Relaxed structures from a DFT study of the aqueous cleavage of the Cd-Se bond of Cd(OH)(H2O)2-SeH (a cluster model of CdSe) by OH⁻; 3 further explicit waters, hydrolysis

They can include metastable forms and fragments. Learned potentials proposed many of the starting structures.

The reactants' complex (1 Cd, 13 H, 7 O and 1 Se atoms, charge -1, singlet), relaxed in B3LYP-D4 in a continuum of water:
22
pbc="F F F"
O 0.05 1.283 -1.361
Cd -1.11 1.322 0.525
O 0.768 0.528 1.831
O -2.059 -0.663 0.478
Se -2.134 3.458 1.56
O -0.984 -1.14 -1.941
O 2.298 0.391 -0.45
O -0.157 -2.061 1.677
O 1.297 -2.226 -0.765
H -0.018 2.127 -1.83
H 1.484 0.523 1.153
H 0.525 -0.428 1.925
H -1.523 -1.104 -1.106
H -2.988 -0.626 0.748
H -1.167 4.348 0.893
H -0.586 -0.229 -1.941
H 1.494 0.827 -0.898
H 3.084 0.869 -0.753
H -0.964 -1.615 1.28
H 0.398 -2.258 0.889
H 0.487 -1.935 -1.251
H 1.805 -1.392 -0.664

The products' complex (1 Cd, 13 H, 7 O and 1 Se atoms, charge -1, singlet), relaxed in B3LYP-D4 in a continuum of water:
22
pbc="F F F"
O -2.711 -1.408 0.206
Cd -0.644 -1.126 -0.133
O -0.004 0.076 1.782
O 1.297 -1.924 -0.563
Se -0.15 3.205 0.568
O 2.562 -0.857 1.509
O -0.493 0.693 -1.629
O -3.308 1.159 0.755
O 1.964 -0.198 -2.46
H -3.12 -1.716 -0.617
H -0.062 1.032 1.534
H 0.962 -0.133 1.841
H 1.277 -2.876 -0.736
H 2.176 -1.373 0.74
H -1.516 3.704 0.811
H 2.815 -1.522 2.167
H -0.435 1.501 -1.06
H 0.411 0.567 -2.012
H -3.116 0.204 0.532
H -2.447 1.607 0.681
H 2.73 0.302 -2.141
H 1.812 -0.915 -1.774

The products' complex (1 Cd, 13 H, 7 O and 1 Se atoms, charge -1, singlet), relaxed in B3LYP-D4 in a continuum of water:
22
pbc="F F F"
O 0.039 -0.535 2.596
Cd -0.571 -0.586 0.208
O -0.976 -0.515 -2.241
O 1.521 0.449 -0.316
Se 0.219 2.585 -2.578
O 2.332 -2.02 -1.202
O 0.042 -2.629 -0.059
O -1.213 1.857 2.835
O -2.032 0.949 0.547
H 1.001 -0.441 2.679
H -0.341 -1.118 -2.659
H -0.641 0.392 -2.461
H 1.291 1.089 -1.033
H -1.948 1.579 -0.186
H -0.661 3.028 -1.479
H 1.471 -2.347 -0.783
H -1.599 1.589 1.933
H 0.168 -3.042 0.808
H -1.965 1.885 3.445
H -0.338 0.347 2.854
H 2.24 -2.197 -2.15
H 1.96 -0.319 -0.76
